compound  case  functional  remark  activation energy of the defect diffusion coefficient, charge +1, 100–400 °C [eV]  lg(D0 / cm² s⁻¹), charge state +1, Arrhenius fit over 100–400 °C
H interstitial in amorphous InGaZnO4 (cooling rate 270 K/ps)  168-atom model no. 6  HSE06 (relaxed in HSE06) + transition-state theory with r2SCAN prefactors  a learned potential made the glass; the activation energy is too high, to judge by measurements  1.31  -1.9